[rev-vdW-DF2] a parallel bilayer of H-WTe2 on SnS2 in AbC CaC stacking, sites lettered from the bottom, anions in capitals, strained to a common lattice (remark: not checked against measurements; rough, as the gap is nearly or fully closed; sensitive to the choice of valence shells): energy relative to AbC AbA stacking = 83.04 meV per unit cell, spacing of the atomic planes bounding the van der Waals gap = 3.878 angstrom